Task: estimate the HSE result for Te substituting for S (next to 2 Cu and 2 Ge) in Cu2GeS3 (Imm2) (1 in 15) (remark: doubtful: it includes the strain energy of another functional's geometry).
Answer: substitution energy E_sub 0.59 eV

Q: What does rVV10 give for the point defect Te_Se in 2H-niobium(IV) selenide (P6_3/mmc) (on 1 of 16 sublattice sites) (remark: doubtful: the cell isn't fully relaxed)?
A: The substitution energy E_sub is 0.66 eV.

Q: What does rev-vdW-DF2 give for the point defect N_As in B4PAsSb2 (Pmm2) (on 1 of 8 sublattice sites) (remark: doubtful: it includes the strain energy of another functional's geometry)?
A: The substitution energy E_sub is 1.47 eV.

Q: What does r²SCAN+SOC give for the point defect W_V (site 1 of 2) in Ta2NbV2N5 (P3m1) (on 1 of 8 sublattice sites)?
A: The substitution energy E_sub is 1.49 eV.

Task: estimate the BLYP result for Se substituting for O (3-fold site) in NaRuBi2O6 (R3) (1 in 18) (remark: doubtful: it includes the strain energy of another functional's geometry).
Answer: substitution energy E_sub 2.84 eV

Task: estimate the LDA result for the point defect Se_As in K2CaMgAs2 (P-4m2) (on 1 of 8 sublattice sites) (remark: doubtful: it includes the strain energy of another functional's geometry).
Answer: substitution energy E_sub -0.37 eV

Task: estimate the r²SCAN result for Ru substituting for In in InTe (Fm-3m) (1 in 16).
Answer: substitution energy E_sub 0.87 eV

Q: What does r²SCAN+SOC give for the point defect Sb_Bi in Zr2BiAs (P6_3/mmc) (on 1 of 8 sublattice sites) (remark: doubtful: it includes the strain energy of another functional's geometry)?
A: The substitution energy E_sub is -0.73 eV.